[r²SCAN] In diffusion along the coincidence interface of Rh(111) with O-terminated α-quartz SiO2(0001), matched at 13:4 surface cells, rotated by 13.9°, SiO2 strained by -1.5% and -1.5% (remark: this method missed its lab check; an idealized interface): energy of the substitutional In above the most stable state of In there = 0.00 eV, energy of the pair of substitutional In and a vacancy on Rh sites above the most stable state of In there = 0.18 eV